Relaxed structures from a DFT study of Mn on Al's site at the Al core of the 90° Shockley partial in AlAs (F-43m)

They can include metastable forms and reference structures, such as a clean host or a free molecule. Learned potentials proposed many of the starting structures, and made any amorphous part.

The defect in the dipole's cell (Al287As288Mn, net moment 4 μB), relaxed in r2SCAN:
576
Lattice="19.6482 -19.728 0.0167 22.0094 19.728 -0.0284 0 0 16.0645" pbc="T T T"
As 20.45 -16.851 0.014
Al 22.742 -16.006 0.017
As 15.683 -13.568 0.012
As 22.636 -13.549 0.014
Al 18.007 -12.738 0.014
Al 24.919 -12.677 0.008
As 10.991 -10.278 0.023
As 17.981 -10.275 0.01
As 24.899 -10.231 0.005
Al 20.303 -9.448 0.01
As 20.345 -6.986 0.007
As 27.233 -6.977 0.007
Al 22.665 -6.151 0.008
Al 29.548 -6.198 0.026
Al 8.675 -6.077 0.019
As 22.797 -3.689 0.005
As 29.612 -3.735 0.022
As 8.66 -3.58 0.016
Al 3.858 -2.858 0.018
Al 18.2 -2.883 -0.001
Al 25.124 -2.855 0.007
As 18.516 -0.434 0
Al 1.143 0.425 0.022
Al 20.854 0.42 -0.002
Al 8.091 0.585 0.038
As 35.478 2.823 0.001
As 21.16 2.872 -0.002
Al 16.547 3.67 -0.004
Al 23.501 3.715 0.003
Al 37.802 3.697 -0.016
As 16.686 6.129 0.002
As 30.645 6.115 0.029
As 23.624 6.177 0.003
Al 18.997 6.964 0
Al 25.961 6.995 0.01
Al 32.986 6.959 0.001
As 12.156 9.436 -0.003
As 19.05 9.425 0.003
As 26.013 9.468 0.003
Al 14.464 10.21 0.019
Al 21.355 10.271 -0.003
Al 28.345 10.301 0.013
As 21.336 12.736 -0.01
As 28.351 12.785 -0.003
Al 16.733 13.479 -0.013
Al 23.646 13.569 -0.01
As 23.551 16.033 -0.021
As 3.504 -0.406 0.09
Al 30.631 3.631 0.082
As 14.446 12.649 0.051
Al 31.938 -3.026 0.195
As 32.505 -0.618 0.655
As 34.785 -0.627 1.731
As 12.267 -3.638 1.922
As 14.959 -0.395 1.92
As 16.987 -16.85 2.012
Al 19.297 -16.014 2.021
As 19.178 -13.558 2.02
As 26.065 -13.485 2.006
Al 14.479 -12.775 2.021
Al 21.486 -12.728 2.022
As 14.481 -10.294 2.018
As 21.457 -10.27 2.016
As 28.334 -10.239 2.006
Al 16.815 -9.457 2.02
Al 30.652 -9.498 2.016
Al 9.827 -9.418 2.034
Al 23.761 -9.43 2.018
As 30.643 -7.067 2.026
As 16.861 -6.987 2.02
As 23.798 -6.975 2.013
As 9.849 -6.922 2.029
Al 19.199 -6.163 2.015
Al 26.108 -6.155 2.015
Al 12.204 -6.11 1.975
As 19.329 -3.701 2.016
As 26.217 -3.698 2.013
As 5.101 -3.638 2.029
Al 35.168 -3.056 1.995
Al 21.671 -2.86 2.009
Al 28.535 -2.902 2.037
Al 14.66 -2.847 1.982
As 21.998 -0.409 1.99
As 28.872 -0.448 1.983
Al 17.336 0.406 1.962
Al 24.368 0.426 1.962
Al 39.345 0.427 1.967
Al 4.723 0.472 2.046
As 4.24 2.895 2.01
As 10.849 2.949 2.008
As 17.685 2.852 1.992
As 24.674 2.879 1.996
Al 34.192 3.577 2.01
Al 13.137 3.73 2.013
Al 20.012 3.693 1.997
Al 27.053 3.669 2.016
Al 6.484 3.807 2.005
As 27.131 6.145 2.01
As 34.151 6.076 1.999
As 13.257 6.179 2.007
As 20.147 6.153 2.004
Al 15.566 6.959 2.013
Al 22.465 6.996 2.007
Al 29.48 6.95 2.046
Al 8.711 7.057 1.975
As 15.602 9.407 2.027
As 29.513 9.442 2.02
As 22.521 9.462 2.005
Al 17.899 10.239 2.01
Al 24.843 10.296 2.007
As 17.875 12.696 2.008
As 24.838 12.768 1.999
Al 20.166 13.543 1.997
Al 27.165 13.61 2.005
As 20.062 16.004 1.981
Al 22.35 16.848 1.982
As 22.026 19.305 1.985
Al 32.95 -6.328 2.097
Al 7.451 -2.793 2.054
Mn 10.256 0.497 2.093
As 31.767 2.793 2.123
As 32.925 -3.909 2.207
As 7.219 -0.308 2.165
Al 31.159 0.401 2.405
As 11.741 -0.474 3.844
As 38.141 -0.426 3.915
Al 35.743 0.399 3.876
As 20.455 -16.852 4.025
Al 22.747 -16.01 4.043
As 15.679 -13.58 4.024
As 22.634 -13.556 4.03
Al 18.004 -12.747 4.026
Al 24.925 -12.711 4.033
As 10.991 -10.291 4.035
As 17.984 -10.285 4.022
As 24.889 -10.264 4.026
Al 20.304 -9.453 4.023
Al 27.19 -9.454 4.021
Al 13.32 -9.43 4.022
As 20.35 -6.993 4.018
As 27.196 -7.018 4.025
As 13.348 -6.944 4.011
Al 29.508 -6.274 4.033
Al 22.666 -6.151 4.019
Al 15.698 -6.132 4.02
Al 8.689 -6.045 4.045
As 29.525 -3.856 4.04
As 36.3 -3.774 4.035
As 15.792 -3.657 4.023
As 22.795 -3.694 4.013
Al 3.835 -2.866 4.024
Al 18.169 -2.862 4.012
Al 25.118 -2.859 4.022
Al 11.191 -2.835 3.998
As 3.521 -0.407 4.002
As 18.443 -0.408 4.003
As 25.423 -0.41 3.992
Al 1.172 0.427 3.99
Al 13.999 0.407 4.019
Al 20.825 0.418 3.99
Al 27.772 0.379 4.023
As 28.205 2.833 4.042
As 35.45 2.844 3.999
As 14.283 2.862 3.987
As 21.161 2.869 3.997
As 7.541 3.063 4.043
Al 16.586 3.684 4.009
Al 23.506 3.702 4.001
Al 37.792 3.685 3.985
Al 9.825 3.889 3.998
As 16.702 6.14 4.019
As 23.628 6.169 4.007
As 9.832 6.312 4.001
Al 32.985 6.943 4.016
Al 12.148 7.03 4.011
Al 19.008 6.969 4.014
Al 25.964 6.992 4.013
As 19.052 9.426 4.014
As 12.153 9.464 4.017
As 26.016 9.468 4.011
Al 14.469 10.211 4.042
Al 21.356 10.269 4.012
Al 28.35 10.305 4.021
As 21.331 12.732 4.004
As 28.364 12.795 4.012
Al 16.73 13.499 4.022
Al 23.639 13.563 4.003
As 23.535 16.025 3.989
Al 18.896 16.849 3.978
As 8.721 -3.53 4.063
Al 30.615 3.604 4.137
As 30.643 6.095 4.074
As 14.457 12.643 4.08
Al 31.78 -3.021 4.195
Al 8.08 0.692 4.328
As 31.451 -0.64 4.573
Al 10.407 0.612 5.515
Al 39.33 0.414 5.933
As 16.965 -16.862 6.023
Al 19.282 -16.03 6.033
As 19.169 -13.57 6.035
Al 14.509 -12.746 6.033
Al 21.479 -12.738 6.039
As 14.495 -10.276 6.024
As 21.448 -10.279 6.033
As 28.332 -10.232 6.036
Al 16.826 -9.45 6.026
Al 30.65 -9.48 6.044
Al 9.826 -9.43 6.045
Al 23.752 -9.437 6.032
As 16.87 -6.986 6.014
As 23.783 -6.985 6.031
As 9.845 -6.938 6.048
Al 19.203 -6.161 6.019
Al 26.092 -6.171 6.033
Al 12.197 -6.11 6.044
As 5.024 -3.704 6.032
As 19.331 -3.702 6.007
As 26.184 -3.726 6.037
Al 21.668 -2.861 6.013
Al 28.484 -2.905 6.026
Al 35.145 -2.942 6.031
Al 7.337 -2.827 6.044
As 28.923 -0.52 5.957
As 34.888 -0.478 5.951
As 21.97 -0.41 5.989
Al 24.309 0.434 5.994
As 4.208 2.881 6.044
As 17.718 2.856 6.012
As 24.652 2.885 6.015
As 10.949 2.975 5.96
Al 13.242 3.747 6.003
Al 20.036 3.69 6.011
Al 27.019 3.695 6.024
Al 34.261 3.671 6.045
As 34.192 6.14 6.023
As 13.279 6.194 6.006
As 20.158 6.152 6.018
As 27.116 6.163 6.027
Al 15.586 6.976 6.031
Al 22.473 6.986 6.017
Al 8.696 7.061 6.018
As 15.611 9.421 6.049
As 22.516 9.449 6.018
As 29.505 9.447 6.034
Al 17.911 10.24 6.024
Al 24.835 10.273 6.019
As 17.888 12.691 6.02
As 24.809 12.737 6.012
Al 20.171 13.555 6.01
Al 27.129 13.564 6.014
As 20.063 16.018 5.99
Al 22.353 16.858 5.996
As 22.051 19.318 5.969
As 26.052 -13.496 6.06
As 30.648 -7.045 6.051
Al 32.953 -6.283 6.1
As 12.259 -3.632 6.065
Al 14.656 -2.811 6.057
As 6.79 -0.413 6.11
As 14.949 -0.358 6.143
Al 4.511 0.425 6.072
Al 17.333 0.409 6.051
Al 6.463 3.788 6.073
Al 29.464 6.965 6.058
As 32.925 -3.85 6.169
As 31.932 2.803 6.156
Al 32.625 0.415 6.387
As 10.191 -0.426 7.756
Al 27.795 0.401 7.919
Al 36.011 0.397 7.906
As 20.433 -16.858 8.048
As 15.684 -13.571 8.044
Al 18.008 -12.742 8.044
As 17.981 -10.279 8.037
As 24.895 -10.233 8.044
Al 13.325 -9.46 8.039
Al 20.301 -9.449 8.04
Al 27.201 -9.419 8.04
As 13.377 -6.989 8.023
As 20.34 -6.987 8.034
As 27.229 -6.973 8.042
Al 15.721 -6.166 8.027
Al 22.656 -6.148 8.035
As 36.303 -3.797 8.018
As 15.852 -3.708 8.014
As 22.776 -3.689 8.03
As 29.603 -3.737 8.048
Al 18.209 -2.877 8.023
Al 10.847 -2.811 7.958
Al 25.095 -2.848 8.026
As 18.556 -0.432 7.997
As 25.421 -0.4 8.004
As 38.319 -0.436 7.989
Al 20.873 0.422 8.002
As 28.193 2.849 8.025
As 35.48 2.825 8.038
As 7.618 2.885 8.032
As 21.173 2.874 8.023
As 14.39 3.017 8.019
Al 23.507 3.71 8.026
Al 37.803 3.696 8.018
Al 9.867 3.792 7.981
Al 16.676 3.758 8.026
As 9.843 6.233 8.001
As 16.748 6.198 8.036
As 23.623 6.17 8.031
Al 32.976 6.945 8.032
Al 12.152 7.001 8.016
Al 19.045 7.002 8.03
Al 25.956 6.984 8.037
As 12.154 9.437 8.022
As 25.996 9.45 8.033
As 19.069 9.454 8.034
Al 21.37 10.282 8.027
Al 28.326 10.266 8.043
As 21.335 12.743 8.021
As 28.305 12.735 8.029
Al 16.733 13.485 8.024
Al 23.642 13.566 8.021
As 23.532 16.026 8.01
Al 18.91 16.827 8.009
Al 22.723 -16.016 8.061
As 22.628 -13.556 8.05
Al 24.911 -12.68 8.052
As 10.987 -10.291 8.056
Al 29.543 -6.193 8.053
Al 8.616 -6.145 8.055
As 8.528 -3.685 8.062
Al 3.831 -2.867 8.05
As 3.479 -0.416 8.115
Al 1.135 0.417 8.05
Al 7.92 0.411 8.113
Al 30.601 3.596 8.112
As 30.637 6.09 8.063
Al 14.46 10.225 8.056
As 14.441 12.669 8.096
Al 31.919 -3.014 8.232
Al 13.953 0.618 8.249
As 32.469 -0.604 8.72
Al 11.646 0.627 9.4
As 34.774 -0.618 9.766
As 12.27 -3.598 9.9
As 16.988 -16.851 10.048
As 26.06 -13.517 10.037
As 14.48 -10.305 10.049
As 21.451 -10.271 10.048
As 28.333 -10.252 10.036
Al 16.815 -9.466 10.047
Al 30.652 -9.507 10.043
Al 23.753 -9.427 10.049
As 30.647 -7.078 10.046
As 16.863 -6.998 10.044
As 23.787 -6.973 10.043
Al 19.196 -6.167 10.044
Al 26.097 -6.158 10.044
Al 12.201 -6.086 9.99
As 19.328 -3.704 10.042
As 26.189 -3.701 10.036
Al 35.16 -3.045 10.035
Al 21.661 -2.858 10.039
Al 28.502 -2.916 10.044
Al 14.709 -2.835 10.002
As 28.792 -0.456 9.974
As 15.265 -0.436 10.036
As 21.955 -0.405 10.035
Al 17.534 0.404 10.04
Al 24.293 0.439 10.007
Al 39.372 0.429 10.014
As 4.224 2.87 10.043
As 10.956 2.947 9.972
As 17.75 2.864 10.034
As 24.658 2.887 10.041
Al 34.189 3.569 10.043
Al 20.054 3.703 10.039
Al 27.034 3.685 10.043
Al 6.48 3.763 10.01
Al 13.223 3.806 10.003
As 34.143 6.067 10.033
As 13.289 6.239 10.037
As 20.169 6.162 10.039
As 27.123 6.155 10.049
Al 8.702 7.04 9.999
Al 15.6 6.991 10.042
Al 22.48 6.998 10.041
As 22.522 9.461 10.038
Al 17.913 10.253 10.044
Al 24.84 10.287 10.04
As 17.883 12.706 10.042
As 24.821 12.753 10.033
Al 20.173 13.547 10.033
Al 27.142 13.586 10.039
As 20.067 16.005 10.019
Al 22.354 16.848 10.022
As 22.051 19.306 10.038
Al 19.296 -16.017 10.058
As 19.176 -13.56 10.053
Al 14.475 -12.785 10.053
Al 21.482 -12.73 10.055
Al 9.828 -9.42 10.067
As 9.85 -6.924 10.057
Al 32.941 -6.301 10.144
As 5.05 -3.675 10.064
Al 7.373 -2.801 10.101
Al 4.667 0.429 10.112
Al 29.476 6.947 10.075
As 15.616 9.433 10.058
As 29.513 9.437 10.052
As 31.749 2.772 10.169
As 32.899 -3.866 10.27
As 7.043 -0.35 10.256
Al 31.046 0.399 10.453
As 11.8 -0.399 11.686
As 38.15 -0.426 11.949
Al 35.76 0.408 11.891
Al 27.185 -9.47 12.046
Al 13.32 -9.43 12.045
As 13.352 -6.943 12.021
Al 15.709 -6.151 12.048
As 29.488 -3.911 12.038
As 15.821 -3.686 12.039
As 22.781 -3.693 12.047
Al 18.191 -2.867 12.048
Al 25.101 -2.864 12.044
Al 11.22 -2.776 11.963
As 25.37 -0.408 12.029
Al 14.09 0.382 11.995
Al 27.685 0.413 11.951
As 35.456 2.85 12.03
As 14.299 2.86 11.995
As 7.563 3.003 12.038
Al 16.598 3.683 12.028
Al 37.799 3.689 12.019
Al 9.841 3.823 11.981
As 16.713 6.14 12.046
As 9.847 6.26 11.998
Al 32.983 6.946 12.049
Al 12.149 7.032 12.036
Al 19.017 6.97 12.044
As 19.058 9.427 12.047
As 12.149 9.465 12.05
As 26.02 9.477 12.048
Al 21.36 10.269 12.047
As 21.334 12.73 12.041
As 28.373 12.804 12.041
Al 23.641 13.561 12.041
As 23.535 16.021 12.032
Al 18.902 16.848 12.013
As 20.455 -16.854 12.065
Al 22.748 -16.018 12.069
As 15.68 -13.579 12.057
As 22.631 -13.562 12.063
Al 18.004 -12.746 12.058
Al 24.921 -12.717 12.051
As 10.991 -10.289 12.069
As 17.982 -10.284 12.055
As 24.883 -10.27 12.052
Al 20.301 -9.453 12.055
As 20.344 -6.992 12.051
As 27.185 -7.034 12.05
Al 29.504 -6.327 12.055
Al 22.659 -6.151 12.051
Al 8.698 -6.024 12.066
As 36.303 -3.774 12.064
As 8.74 -3.504 12.071
Al 3.832 -2.87 12.069
As 3.521 -0.412 12.105
As 18.539 -0.42 12.102
Al 1.179 0.425 12.061
Al 20.874 0.424 12.074
As 28.192 2.842 12.072
As 21.171 2.877 12.057
Al 23.507 3.717 12.05
As 30.638 6.102 12.109
As 23.63 6.181 12.051
Al 25.965 7.003 12.053
Al 14.468 10.209 12.072
Al 28.355 10.314 12.052
As 14.459 12.643 12.109
Al 16.733 13.498 12.056
Al 30.609 3.616 12.169
Al 31.705 -3.045 12.273
Al 8.115 0.619 12.324
As 31.181 -0.625 12.79
Al 10.455 0.629 13.427
As 28.883 -0.609 13.827
As 34.838 -0.484 13.929
Al 12.211 -6.105 14.048
As 12.29 -3.627 14.03
Al 28.476 -3.029 14.042
Al 39.326 0.417 13.972
As 10.926 2.991 13.981
Al 13.212 3.749 13.988
Al 6.483 3.8 14.043
As 13.276 6.193 14.032
Al 8.713 7.041 14.018
As 24.826 12.75 14.048
Al 20.173 13.551 14.045
Al 27.15 13.582 14.047
As 20.067 16.015 14.025
Al 22.356 16.857 14.035
As 22.041 19.316 14.021
As 16.969 -16.859 14.058
Al 19.286 -16.026 14.068
As 19.169 -13.567 14.069
As 26.061 -13.49 14.073
Al 14.512 -12.738 14.065
Al 21.478 -12.737 14.069
As 14.495 -10.268 14.054
As 21.445 -10.279 14.065
As 28.337 -10.248 14.056
Al 30.652 -9.489 14.079
Al 9.831 -9.415 14.077
Al 16.828 -9.45 14.061
Al 23.75 -9.442 14.06
As 30.646 -7.054 14.086
As 16.872 -6.987 14.053
As 23.777 -6.991 14.06
As 9.857 -6.918 14.071
Al 32.953 -6.3 14.127
Al 19.206 -6.164 14.059
Al 26.088 -6.193 14.062
As 5.065 -3.682 14.067
As 19.337 -3.705 14.054
As 26.16 -3.744 14.06
Al 14.682 -2.855 14.059
Al 21.675 -2.862 14.061
Al 35.14 -2.948 14.051
Al 7.394 -2.817 14.079
As 14.972 -0.404 14.124
As 21.999 -0.411 14.073
Al 4.582 0.437 14.144
Al 17.354 0.409 14.09
Al 24.328 0.443 14.059
As 4.233 2.885 14.069
As 17.684 2.855 14.058
As 24.654 2.893 14.062
Al 20.014 3.692 14.059
Al 27.017 3.703 14.06
Al 34.273 3.683 14.074
As 34.195 6.15 14.054
As 20.148 6.153 14.058
As 27.12 6.17 14.065
Al 15.583 6.966 14.053
Al 22.467 6.991 14.058
Al 29.466 6.981 14.093
As 15.612 9.409 14.075
As 22.519 9.455 14.056
As 29.51 9.464 14.068
Al 17.91 10.233 14.055
Al 24.84 10.283 14.056
As 17.891 12.684 14.051
As 32.922 -3.863 14.194
As 6.907 -0.396 14.219
As 31.94 2.827 14.184
Al 32.611 0.443 14.457
As 11.035 -0.268 15.78
Al 35.972 0.387 15.909
As 13.374 -6.976 16.049
As 36.301 -3.801 16.036
Al 11.038 -2.752 15.991
As 25.546 -0.408 16.001
As 38.285 -0.438 16.006
Al 27.941 0.416 15.988
Al 13.672 0.483 16.036
As 14.204 2.892 16.046
As 28.232 2.861 16.042
Al 9.883 3.831 16.033
As 9.847 6.261 16.028
Al 18.905 16.826 16.034
Al 13.329 -9.448 16.068
Al 27.208 -9.426 16.064
Al 15.721 -6.162 16.065
As 15.841 -3.703 16.061
As 7.616 2.982 16.052
Al 12.158 7 16.05
